First-principles data

compound, symmetry, system, method, result
orthorhombic ScHfZr6, "Amm2, #38", "V_Hf^{0} center, calculated in a cell of 32 atoms", r2SCAN, average outward displacement of the defect's nearest neighbors 0.004 Å; max. displacement of host atoms 0.053 Å
D0c Pt3Al, -, "Fe_Al center, 1 in every 8 substituted", PBEsol, "near-Fermi-level density of states (DOS, window half-width ≈ 0.4 eV) 0.582 states/eV per atom; electron spin polarization in an energy window around EF 0.81 %; maximum spin magnetic moment on a single atom 3.387 μ_B"
In2AlSb3, P1, "Mg substituting for Al, 1 in 6", r2SCAN, "near-Fermi-level density of states (DOS, window half-width ≈ 0.4 eV) 0.374 states/eV per atom"
TiW7, P-4m2, "Re substituting for W (site 2 of 3), 1 in 28", mBEEF, "near-Fermi-level density of states (DOS, window half-width ≈ 0.4 eV) 0.614 states/eV per atom"
tetragonal La2Au3GaAl4, "P-4m2, #115", -, r2SCAN, unit-cell edge length a 4.421 Å; c-axis length 10.56 Å
orthorhombic NbCoB2(010) surface, "Pnma, #62", 7.9 Å thick, PBEsol, calculated VBM–CBM gap 0.0 eV
orthorhombic Cu2CdSiS2Te2, "Fmm2, #42", -, WC, calculated VBM–CBM gap 0.4 eV
monoclinic Pb2HgS2I2(010) surface, "C2/m, #12", 8.9 Å thick, HISS, ionisation energy 6.5 eV